{"compound": "low-density a-InGaZnO4 model with ρ = 5.53 g·cm⁻³", "system": "O atom (bonded to 2 In and 1 Ga; 3.36 Å from the defect) at an O vacancy holding two H (charge 0; as two H on metals; the missing O was bonded to 2 In and 2 Zn; nearest metals In at 2.0 Å, Zn at 2.2 Å, In at 2.3 Å, Zn at 2.5 Å and Zn at 3.5 Å)", "method": "r²SCAN", "remark": "not checked against measurements; a learned potential made the glass; with the core hole its sign may differ", "initial-state O 1s core-level binding energy shift relative to the O average in the defect-free film [eV]": -0.05, "change in the atom's initial-state O 1s binding energy on introducing the defect [eV]": 0.01}